{"formula": "La2NiIr2", "sg": "Immm, No. 71", "xc": "r²SCAN", "distance between the nearest nickel and iridium atoms [angstrom]": 2.54, "distance between the nearest lanthanum and iridium atoms [angstrom]": 2.97}
{"formula": "Na2HBO2", "sg": "Cmcm, No. 63", "xc": "r2SCAN shifted to the HSE06 gap", "static index of refraction (electronic only)": 1.55, "optical permittivity ε_opt": 2.41, "n(589 nm)": 1.57, "double refraction at long wavelengths": 0.072, "birefringence (λ = 589 nm)": 0.077, "Abbe number": 45}